Si vacancy near the interface of nitrided SiO2 on the polar faces of 4H-SiC, 1.3 Å into the 4H-SiC from interface 2, the C face, (000-1), of 4H-SiC against nitrided SiO2, at a site bonded to 2 C + 2 N | r2SCAN (remark: one site in one model; the defect moves or rebonds away from this site; includes a wider rearrangement of the stack; not converged with the cell's size; the same calculation in HSE06 missed its lab check) | effective correlation energy U (charge +1): -0.26 eV | effective correlation energy U (charge 0): 0.80 eV